Formula	Space group	Functional	Result
CoNi4Ru	C2/m	DFT (r2SCAN)	quadrupole coupling size (Ru) 5.55 MHz; highest NQR line (Ru) 1.48 MHz
SnCuLa	P6<sub>3</sub>/mmc, no. 194	DFT (r2SCAN)	quadrupole coupling size (Cu) 36.1 MHz; highest NQR line (Cu) 18.1 MHz; field gradient Vzz (Sn) -3.04 ×10²¹ V/m²; field gradient's asymmetry (Sn) 0.00
CoV<sub>3</sub>N	Cmcm, no. 63	DFT (r2SCAN)	quadrupole coupling size (N) 0.350 MHz; highest NQR line (N) 0.264 MHz
TiBiKO<sub>4</sub>	P2<sub>1</sub>/c, no. 14	DFT (r2SCAN)	quadrupole coupling size (Bi) 337 MHz; highest NQR line (Bi) 55.7 MHz; field gradient Vzz (Ti) 2.43 ×10²¹ V/m²; field gradient's asymmetry (Ti) 0.55; quadrupole coupling size (Ti) 14.5 MHz; highest NQR line (Ti) 3.02 MHz
ordered YSe<sub>0.5</sub>S<sub>0.5</sub>	R-3m, no. 166	DFT (r2SCAN)	quadrupole coupling size (S) 0.500 MHz; highest NQR line (S) 0.250 MHz
Cr<sub>2</sub>ScBiO<sub>6</sub>	R3, no. 146	r2SCAN+U	quadrupole coupling size (Sc) 15.1 MHz; highest NQR line (Sc) 3.24 MHz
ZnPdRhZr	I-4m2, no. 119	DFT (r2SCAN)	quadrupole coupling size (Zn) 5.21 MHz; highest NQR line (Zn) 1.56 MHz
NiCaSr<sub>3</sub>	P2<sub>1</sub>/m, no. 11	DFT (r2SCAN)	quadrupole coupling size (Ni) 10.9 MHz; highest NQR line (Ni) 5.46 MHz